{"compound": "TiVO4 (100)", "space_group": "P-42_1m, No. 113", "system": "9.1 Å film", "method": "r2SCAN meta-GGA", "ionization energy [eV]": 5.84}
{"compound": "sinoite (disilicon dinitride oxide)", "system": "(010) surface, 8.3 Å film", "method": "DFT (PBEsol)", "surface energy [J/m2]": 2.18}
{"compound": "ordered Ta0.5Nb0.5P (010)", "space_group": "Pc, No. 7", "system": "14.1 Å film", "method": "r2SCAN meta-GGA", "electron affinity [eV]": 3.79}
{"compound": "KInTe2 (101)", "space_group": "I4/mcm, No. 140", "system": "11.1 Å film", "method": "DFT (PBEsol)", "surface energy [J/m2]": 0.37}
{"compound": "covellite cupric sulfide", "space_group": "P6_3/mmc, No. 194", "method": "DFT (PBE)", "remark": "doubtful: it includes the strain energy of another functional's geometry", "energy of formation [eV/atom]": -0.20, "observed": "formation enthalpy = -53.1 kJ/mol (covellite, 298.15 K)"}
{"compound": "Ge2PBr", "space_group": "Pmn2_1, No. 31", "system": "atomically thin sheet, 1 layer", "method": "rev-vdW-DF2", "ionization energy [eV]": 5.68}
{"compound": "BiOI (bismuthyl iodide)", "space_group": "Pnma, No. 62", "method": "DFT (PBEsol)", "mean electronic relative permittivity": 8.203, "long-wavelength refractive index (mean over directions)": 2.864}
{"compound": "Ga4PAsSb2", "space_group": "Cm, No. 8", "method": "DFT (PBEsol)", "shortest distance between two atoms [Å]": 2.363}
{"compound": "tetragonal lanthanum carbide (110)", "space_group": "I4/mmm, No. 139", "system": "14.0 Å film", "method": "DFT (PBE)", "surface energy [J/m2]": 0.54}
{"compound": "AgBiOTe (100)", "space_group": "P4/nmm, No. 129", "system": "8.1 Å film", "method": "DFT (PBEsol)", "ionization energy [eV]": 4.03}
{"compound": "rock-salt indium(III) nitride", "system": "Pb_In, 1 in 16", "method": "DFT (PBEsol)", "substitution energy [eV]": 1.73}
{"compound": "SnSe2", "system": "neutral Sn vacancy in a sheet, 36-atom cell", "method": "PBE+D3(BJ)", "net spin moment of the cell [μB]": 4, "largest spin moment on one atom [μB]": 0.553}
{"compound": "ordered PbS0.4Se0.6 (100)", "space_group": "I4/mmm, No. 139", "system": "8.5 Å film", "method": "DFT (PBE)", "theoretical smallest direct gap [eV]": 1.156}
{"compound": "BaCaTi2O6", "space_group": "Amm2, No. 38", "system": "Pb_Ba, 1 in 4", "method": "PET-OMat-S (machine-learned potential)", "substitution energy [eV]": 3.81}
{"compound": "GaAlAs2", "space_group": "Cm", "system": "(010) surface, 10.0 Å film", "method": "HSE06@PBE", "electron affinity [eV]": 3.61}
{"compound": "Co4HfZrSiGe3", "space_group": "Amm2, No. 38", "method": "DFT (PBEsol)", "energy of formation [eV/atom]": -0.60}
{"compound": "CoAuCu2Sn4", "space_group": "P3m1, No. 156", "method": "WC", "energy of formation [eV/atom]": -0.12}
{"compound": "ordered Ge0.5Si2.5N4", "space_group": "I-4, No. 82", "system": "Sb_Si (site 2 of 2), 1 in 10", "method": "PBEsol0", "theoretical widest gap near the Fermi level [eV]": 2.162, "theoretical gap between filled and empty levels [eV]": 0.000}
{"compound": "CuNiTe2", "space_group": "P-3m1", "method": "DFT (PBE)", "theoretical band gap [eV]": 0.00}
{"compound": "Ga2AlN2As", "space_group": "P3m1, No. 156", "system": "O_N (next to 4 Ga), 1 in 8", "method": "DFT (PBEsol)", "density of states within about 0.4 eV of the Fermi level [states/eV per atom]": 0.189}
{"compound": "6H-zinc(II) sulfide", "method": "DFT-LDA", "remark": "doubtful: it includes the strain energy of another functional's geometry", "energy of formation [eV/atom]": -0.94, "observed": "ZnS (zincblende, F-43m): formation enthalpy = -206 kJ/mol (298.15 K)"}
{"compound": "FeCoB2 (100)", "space_group": "Pmn2_1, No. 31", "system": "4.5 Å film", "method": "DFT (PBE)", "density of states within about 0.2 eV of the Fermi level [states/eV per atom]": 0.656, "spin polarisation near the Fermi level [%]": -29.72, "largest spin moment on one atom [μB]": 1.929}
{"compound": "B2 nickel monoaluminide", "system": "Li_Ni, 1 in 16", "method": "DFT (PBE)", "lattice constant a [Å]": 2.899, "mean distance from the doped site to its 8 nearest neighbours [Å]": 2.550, "change in volume per atom [%]": 0.686}
{"compound": "Cu2FeSnS4", "space_group": "Fmm2", "system": "Ge substituting for Sn, 1 in 4", "method": "r2SCAN meta-GGA", "net spin moment of the cell [μB]": 0.000, "largest spin moment on one atom [μB]": 3.231}
{"compound": "MnCoF4", "system": "(100) film, about 10 Å thick ({110} on the underlying tetragonal axes), with H for the outermost F", "method": "DFT (PBEsol)", "net moment [μB/atom]": 1.26}
{"compound": "Al6Te2SSe3", "system": "atomically thin sheet", "method": "DFT (PBEsol)", "remark": "doubtful", "electron affinity [eV]": 3.77}
{"compound": "Al2PAs", "space_group": "P1", "method": "RPBE", "remark": "doubtful", "mean electron mass [m_e]": 0.31}
{"compound": "InGa2As2Bi", "space_group": "P3m1, No. 156", "system": "Te_Bi, 1 in 4", "method": "PET-OMat-S (machine-learned potential)", "substitution energy [eV]": -0.81}
{"compound": "TaWMo2Se8", "system": "atomically thin sheet", "method": "DFT (PBEsol)", "work function [eV]": 5.43}
{"compound": "Hf8C5", "space_group": "R-3m", "method": "PET-OMat-S (machine-learned potential)", "shear modulus (Hill average) [GPa]": 104.5, "Young's modulus (Hill average) [GPa]": 261.2, "elastic constant C11 [GPa]": 330.6, "elastic constant C12 [GPa]": 93.92, "elastic constant C13 [GPa]": 97.53, "elastic constant C33 [GPa]": 322.9}
{"compound": "ordered Ga0.25Al0.75Sb (11-20)", "space_group": "R3m, No. 160", "system": "6.5 Å film", "method": "DFT (PBEsol)", "surface energy [J/m2]": 0.64}
{"compound": "Cu3Au-type HfIr3 (111)", "system": "9.1 Å film", "method": "PBE+SOC", "density of states within about 0.2 eV of the Fermi level [states/eV per atom]": 1.031}